First-principles data

1. conversion of adsorbed H$_{2}$O and adsorbed bromine into adsorbed HBr and adsorbed OH on Mo(110): rev-vdW-DF2 breaking O-H bond distance at the TS 1.88 Å, d(H–Br) at the transition state for the incipient bond 1.47 Å, magnitude of the TS imaginary frequency with the slab atoms held fixed 110 cm⁻¹, Bader charge on the adsorbate in the transition state (net) -0.64 e, zero-point energy contribution to the forward activation barrier -0.14 eV
2. Me-amd* + CH$_{3}$CH$_{2}$OH* → HMe-amd* + CH$_{3}$CH$_{2}$O* on the Cu(111) surface, HMe-amd: N,N'-dimethylacetamidine, Me-amd: N,N'-dimethylacetamidinate: rev-vdW-DF2 breaking O-H bond distance at the TS 1.19 Å, d(N–H) at the transition state for the incipient bond 1.29 Å, magnitude of the TS imaginary frequency with the slab atoms held fixed 582 cm⁻¹, Bader charge on the adsorbate in the transition state (net) -0.56 e, zero-point energy contribution to the forward activation barrier -0.09 eV
3. step HCOOH* + O* → HCOO* + OH* on Ru(0001) with a preadsorbed O coverage of 11.8 nm⁻², 1.02 nm² of surface per periodic cell: rev-vdW-DF2 breaking O-H bond distance at the TS 1.32 Å, d(H–O) at the transition state for the incipient bond 1.13 Å, magnitude of the TS imaginary frequency with the slab atoms held fixed 354 cm⁻¹, Bader charge on the adsorbate in the transition state (net) -0.84 e, zero-point energy contribution to the forward activation barrier -0.12 eV
4. conversion of adsorbed CH$_{3}$OH and adsorbed fluorine into adsorbed CH$_{3}$O and adsorbed HF on Ir(111): rev-vdW-DF2 breaking O-H bond distance at the TS 2.38 Å, d(H–F) at the transition state for the incipient bond 0.94 Å, magnitude of the TS imaginary frequency with the slab atoms held fixed 225 cm⁻¹, Bader charge on the adsorbate in the transition state (net) -0.42 e, zero-point energy contribution to the forward activation barrier -0.10 eV